Computed values

Cu2ZnF8 (P21/c); r2SCAN; elastic constant (C44) 19.2 GPa; elastic constant (C55) 40.1 GPa; elastic constant (C66) 9.1 GPa; elastic constant (C15) 3.9 GPa; elastic constant (C25) 3.3 GPa; elastic constant (C35) 13.8 GPa
orthorhombic CoGa2O8Te (Cmmm); r2SCAN+U; elastic constant (C44) 104 GPa; elastic constant (C55) 130 GPa; elastic constant (C66) 47.0 GPa
orthorhombic Ga6La4O15 (Ima2); r2SCAN; elastic constant (C11) 207 GPa; elastic constant (C12) 80.0 GPa; elastic constant (C13) 91.4 GPa; elastic constant (C22) 205 GPa; elastic constant (C23) 99.6 GPa; elastic constant (C33) 220 GPa
triclinic C11H17NO3 (P1); r2SCAN+rVV10; elastic constant (C24) 1.6 GPa; elastic constant (C25) -0.5 GPa; elastic constant (C26) 0.6 GPa; elastic constant (C34) -1.4 GPa; elastic constant (C35) 4.7 GPa; elastic constant (C36) -4.0 GPa
monoclinic GaK3Te3 (P21/c); r2SCAN+rVV10; elastic constant (C11) 27.9 GPa; elastic constant (C12) 6.3 GPa; elastic constant (C13) 15.7 GPa; elastic constant (C22) 19.2 GPa; elastic constant (C23) 10.7 GPa; elastic constant (C33) 30.7 GPa
monoclinic Ba2Ge2Sn3 (C2/m); r2SCAN; elastic constant (C11) 53.9 GPa; elastic constant (C12) 27.1 GPa; elastic constant (C13) 15.3 GPa; elastic constant (C22) 72.7 GPa; elastic constant (C23) 25.2 GPa; elastic constant (C33) 72.5 GPa
hexagonal Ba2Mg6Sn3 (P-62m); r2SCAN; elastic constant (C11) 72.4 GPa; elastic constant (C12) 23.8 GPa; elastic constant (C13) 14.8 GPa; elastic constant (C33) 78.8 GPa; elastic constant (C44) 26.7 GPa
tetragonal Al2Cu2NiPdZr2 (P-4m2); r2SCAN; elastic constant (C11) 217 GPa; elastic constant (C12) 110 GPa; elastic constant (C13) 131 GPa; elastic constant (C33) 192 GPa; elastic constant (C44) 49.7 GPa; elastic constant (C66) 34.0 GPa
monoclinic Ca2In3Pt2Sn (Cm); r2SCAN; elastic constant (C46) 0.1 GPa
tetragonal NPtTaV2 (P4/mmm); r2SCAN; elastic constant (C11) 442 GPa; elastic constant (C12) 149 GPa; elastic constant (C13) 121 GPa; elastic constant (C33) 512 GPa; elastic constant (C44) 119 GPa; elastic constant (C66) 132 GPa
triclinic C8H20AlNO (P-1); r2SCAN+rVV10; elastic constant (C24) -0.3 GPa; elastic constant (C25) -2.9 GPa; elastic constant (C26) -3.4 GPa; elastic constant (C34) -0.2 GPa; elastic constant (C35) 3.2 GPa; elastic constant (C36) 0.7 GPa
hexagonal F3NiRb (P63/mmc); r2SCAN+U; elastic constant (C11) 112 GPa; elastic constant (C12) 42.0 GPa; elastic constant (C13) 45.5 GPa; elastic constant (C33) 127 GPa; elastic constant (C44) 36.6 GPa